First-principles data

| Formula | System | Functional | Remark | Gallium-69 hyperfine parameter along the principal axis of weakest coupling [MHz] | Middle principal value of A(⁶⁹Ga) by magnitude [MHz] | Largest-magnitude principal value of the ⁶⁹Ga hyperfine tensor [MHz] |
|---|---|---|---|---|---|---|
| GaN (gallium nitride) | pair made of beryllium at the gallium position and beryllium at the gallium position (Be_Ga–Be_Ga), charge -1, spin 1/2, about Cs symmetry, nucleus: Ga with 4 N at 1.95 Å, 5.13 Å from the atom with the most spin | DFT-HSE06 | the isotropic part lacks core polarization | 1.24 | 1.33 | 5.09 |